DFT results

Crystal, Method, Remark, "Adsorption energy at the step's foot, from the free atom (negative if bound) [eV]"
"a single Rh adatom at an A step (with a square microfacet), with W in every second site of its edge, of Rh(111)", r2SCAN+rVV10, this method missed its lab check on metal adatoms; the slab's magnetism may be an artefact; the added element's arrangement is assumed, -5.931